{"compound": "4H-SiC", "space_group": "P63mc", "system": "F on C's site next to vanadium (V, which isn't a vacancy) on Si's site, 4H polytype, charge +1, spin 3/2, on the hexagonal site of C and the quasi-cubic site of Si, about C1 symmetry", "method": "PBEsol on HSE06 geometries", "remark": "this charge is never the stable one; a state with opposed spins is lower; the ground state is unsure", "spin population summed over all C atoms [electrons]": 0.28, "spin population summed over all F atoms [electrons]": 0.15, "spin population summed over all Si atoms [electrons]": 0.70, "spin population summed over all V atoms [electrons]": 1.87}